r2SCAN run on Pd2In2Ga [P-3m1] finished: theoretical density = 9.16 g/cm³, decomposition energy (negative if stable) = 8 meV atom⁻¹, cohesive energy = 3.72 eV per atom, DOS at E_F = 0.25 per eV per atom
r2SCAN+rVV10 run on PtTe4 [P4/m] finished: theoretical density = 8.34 g/cm³, decomposition energy (negative if stable) = 169 meV atom⁻¹, cohesive energy = 3.28 eV per atom, DOS at E_F = 0.60 per eV per atom
r2SCAN+U run on h-gadolinium orthoferrite finished: theoretical density = 6.71 g/cm³, decomposition energy (negative if stable) = 53 meV atom⁻¹ [measured: GdFeO3 (Pnma): density 7.531 g/cm³ (single crystal, X-ray density, X-ray diffraction)]
r2SCAN run on TaMo2N [I4/mmm], without spin polarization finished: theoretical density = 11.89 g/cm³, DOS at E_F = 0.64 per eV per atom
r2SCAN run on K14TlY10Sc5S30 [C2/m] finished: theoretical density = 3.14 g/cm³, decomposition energy (negative if stable) = 8 meV atom⁻¹, cohesive energy = 4.83 eV per atom
r2SCAN run on Na3MgP [P4/nmm] finished: theoretical density = 1.48 g/cm³, decomposition energy (negative if stable) = 47 meV atom⁻¹, cohesive energy = 2.08 eV per atom, DOS at E_F = 0.24 per eV per atom
PBEsol run on MgNi3Ge2 [P6mm] finished: theoretical density = 6.82 g/cm³, decomposition energy (negative if stable) = 51 meV atom⁻¹, DOS at E_F = 0.67 per eV per atom
r2SCAN+rVV10 run on Cs5RbO [Immm] finished: theoretical density = 2.44 g/cm³, decomposition energy (negative if stable) = 23 meV atom⁻¹, cohesive energy = 1.59 eV per atom, DOS at E_F = 0.51 per eV per atom
r2SCAN run on TlBi [P2_1/m] finished: theoretical density = 10.53 g/cm³, decomposition energy (negative if stable) = 33 meV atom⁻¹, cohesive energy = 2.17 eV per atom, DOS at E_F = 0.42 per eV per atom
r2SCAN run on PaMn2 [I4/mmm] finished: theoretical density = 10.24 g/cm³, decomposition energy (negative if stable) = 83 meV atom⁻¹, cohesive energy = 4.22 eV per atom, DOS at E_F = 0.73 per eV per atom
r2SCAN+U run on Ac2Cu2O5 [Pbam] finished: theoretical density = 9.06 g/cm³, decomposition energy (negative if stable) = 5 meV atom⁻¹
r2SCAN+U run on Ba2LaFeO6 [Fm-3m] finished: theoretical density = 6.33 g/cm³, decomposition energy (negative if stable) = 39 meV atom⁻¹
r2SCAN run on BeAlB6 [Cmce] finished: theoretical density = 2.48 g/cm³, cohesive energy = 5.43 eV per atom, DOS at E_F = 0.062 per eV per atom
r2SCAN run on RuCuAl3 [P3m1] finished: theoretical density = 5.39 g/cm³, decomposition energy (negative if stable) = 100 meV atom⁻¹, cohesive energy = 4.65 eV per atom, DOS at E_F = 0.39 per eV per atom
r2SCAN run on YBe2VN4 [I-42m] finished: theoretical density = 4.38 g/cm³, decomposition energy (negative if stable) = 163 meV atom⁻¹, cohesive energy = 5.61 eV per atom
r2SCAN run on Ta9WGa6C2 [P312] finished: theoretical density = 13.91 g/cm³, decomposition energy (negative if stable) = -2 meV atom⁻¹, cohesive energy = 6.65 eV per atom, DOS at E_F = 0.28 per eV per atom
r2SCAN+rVV10 run on Cs2BeGeTe4 [Cc] finished: theoretical density = 4.80 g/cm³, decomposition energy (negative if stable) = 6 meV atom⁻¹, cohesive energy = 3.15 eV per atom
PBEsol run on MnOs3B8 [P6_3/mmc] finished: theoretical density = 11.48 g/cm³, decomposition energy (negative if stable) = -20 meV atom⁻¹, DOS at E_F = 0.23 per eV per atom
r2SCAN run on Cu3HfO4 [C2/m] finished: theoretical density = 6.90 g/cm³, decomposition energy (negative if stable) = 100 meV atom⁻¹, cohesive energy = 5.39 eV per atom
r2SCAN run on Sn2Ge [P4_2/ncm] finished: theoretical density = 5.38 g/cm³, decomposition energy (negative if stable) = 42 meV atom⁻¹, cohesive energy = 3.42 eV per atom
r2SCAN+U run on CuCmO2 [R-3m] finished: theoretical density = 8.44 g/cm³, decomposition energy (negative if stable) = 32 meV atom⁻¹
r2SCAN+U run on W3Si2O13 [P1] finished: theoretical density = 5.22 g/cm³
r2SCAN run on Cs2Co3CuAs4 [C222] finished: theoretical density = 5.90 g/cm³, decomposition energy (negative if stable) = 36 meV atom⁻¹, cohesive energy = 3.42 eV per atom, DOS at E_F = 0.52 per eV per atom
r2SCAN run on FeRuSi2 [P2_1] finished: theoretical density = 7.21 g/cm³, decomposition energy (negative if stable) = 28 meV atom⁻¹, cohesive energy = 5.53 eV per atom
r2SCAN run on Ca2Mg2Cu6Zn9 [R-3m] finished: theoretical density = 6.25 g/cm³, decomposition energy (negative if stable) = 48 meV atom⁻¹, cohesive energy = 2.50 eV per atom, DOS at E_F = 0.36 per eV per atom
r2SCAN run on NiAu6 [R-3m] finished: theoretical density = 17.61 g/cm³, decomposition energy (negative if stable) = 89 meV atom⁻¹, cohesive energy = 3.51 eV per atom, DOS at E_F = 0.37 per eV per atom
r2SCAN run on Cr3Al2Ge4 [I4/mmm] finished: theoretical density = 5.56 g/cm³, decomposition energy (negative if stable) = 252 meV atom⁻¹, cohesive energy = 3.54 eV per atom, DOS at E_F = 0.34 per eV per atom
r2SCAN run on TiTaN2 [P63/mmc] finished: theoretical density = 10.59 g/cm³, cohesive energy = 7.14 eV per atom, DOS at E_F = 0.46 per eV per atom
r2SCAN run on platinum(II) iodide (PtI2) [R-3] finished: theoretical density = 7.09 g/cm³, decomposition energy (negative if stable) = 44 meV atom⁻¹, cohesive energy = 2.90 eV per atom [measured: PtI2 (P21/c): density 7.65 g/cm³; PtI2 (phase not stated): cohesive energy 2.87 eV per atom (heats of formation)]
r2SCAN run on RhSb3 [Im-3] finished: theoretical density = 7.71 g/cm³, decomposition energy (negative if stable) = -65 meV atom⁻¹, cohesive energy = 3.71 eV per atom, DOS at E_F = 0.003 per eV per atom [measured: density 7.9 g/cm³ (skutterudite, 298 K, X-ray density)]
r2SCAN run on Ca3AgSn3 [C2/m] finished: theoretical density = 4.95 g/cm³, decomposition energy (negative if stable) = -2 meV atom⁻¹, cohesive energy = 3.37 eV per atom, DOS at E_F = 0.24 per eV per atom
r2SCAN run on K3Sr2P [R-3m] finished: theoretical density = 1.57 g/cm³, decomposition energy (negative if stable) = 33 meV atom⁻¹, cohesive energy = 2.09 eV per atom, DOS at E_F = 0.61 per eV per atom